Computed values

cubic Cd4Al6O12Te in No. 217 by HSE06 hybrid DFT => calculated band gap 3.9 eV
orthorhombic HoPtSi in No. 62 by r2SCAN meta-GGA (remark: 4f levels left out) => calculated band gap 0.0 eV
3R delafossite YCuO2 by HSE06 hybrid DFT => calculated band gap 3.9 eV; vs expt.: YCuO2 (phase not stated): optical gap 3.5 eV
Na2Se2O7 in P-1 by G0W0 with spin-orbit coupling => calculated band gap 6.8 eV
CuSbS3 in R-3 by DD-RSH-CAM with spin-orbit coupling => calculated band gap 1.1 eV
monoclinic Sc3SbO7 in No. 4 by HSE06 hybrid DFT => calculated band gap 5.5 eV
monoclinic InGa2AlO6 in No. 15 by HSE06 hybrid DFT => calculated band gap 3.8 eV
orthorhombic Ba2Al3Si in No. 25 by r2SCAN meta-GGA => calculated band gap 0.0 eV
tetragonal GeS2 in No. 137 by HSE06 hybrid DFT => calculated band gap 2.3 eV; vs expt.: GeS2 (amorphous): optical gap 3.2 eV (298 K, approximate)
Lu2Hf2O7 in C2/m by r²SCAN0 => calculated band gap 6.8 eV
monoclinic Cd2Ge2AsP3 in No. 5 by DD-r²SCANH with spin-orbit coupling => calculated band gap 1.4 eV
RaCu2O2 in I41/amd by HSE06 hybrid DFT => calculated band gap 2.6 eV